First-principles data

DFT-PBEsol run on ordered Rb0.5Na0.5ZnAs (No. 164) finished: electron effective mass = 0.04 m_0
MACE-MPA-0 (machine-learned potential) run on Ga4Se3S2 (No. 12) finished: bulk modulus = 48 GPa
DFT-r2SCAN run on intermetallic MoPd2 (No. 63) finished: density of states within about 0.2 eV of the Fermi energy = 0.527 states/eV per atom, polarization-averaged intraband plasma energy = 4.378 eV, directionally averaged resistivity–mean free path product = 12.00 10⁻¹⁶ Ω m²
DFT (LDA) run on cubic boron monoarsenide finished: calculated electronic band gap = 1.1 eV; vs measured: band gap = 1.8 eV (approximate value)
PET-OMAD-S (machine-learned potential) run on ordered CsMg0.5Cd0.5As (No. 115) finished: min. optical phonon freq. at Γ (imag. as negative) = 56.87 cm-1
DFT-PBEsol run on Na2LiInBrCl5 (No. 1) finished: polycrystalline transverse sound velocity = 1.704 km s⁻¹, Debye temperature from elastic constants = 191.1 K
DFT-r2SCAN run on AgAu2TlTiS4 (P-42m) finished: mean atomic volume = 25 Å³ per atom
DFT-PBEsol run on ZrTiRuN3 (P312) finished: C33 = 632.0 GPa, C44 = 138.5 GPa, Poisson's ratio νH in the Hill approximation = 0.297, longitudinal acoustic velocity (polycrystalline average) = 7.859 km s⁻¹, polycrystalline transverse sound velocity = 4.223 km s⁻¹, Debye temperature from elastic constants = 645.6 K